## α-Al2O3 in #167, lanthanum–hydrogen defect pair (La_Al–H_i), q = +1
r²SCAN results
net atomic charge from Bader analysis for one O atom 3.8 Å from the center of the defect: -1.67 e
net atomic charge from Bader analysis for one Al atom 4.0 Å from the center of the defect: 2.51 e
net atomic charge from Bader analysis for one O atom 4.2 Å from the center of the defect: -1.66 e
net atomic charge from Bader analysis for one O atom 4.5 Å from the center of the defect: -1.66 e

## stibnite Sb2S3, substitutional tin impurity at the sulfur site (Sn_S), Wyckoff 4c, CN = 3 (Sb), d_avg = 2.75 Å
r2SCAN+rVV10 with HSE06 band edges results
remark: such peaks were too low in GaN
E_em (radiative h⁺ capture, initial charge +1): 0.42 eV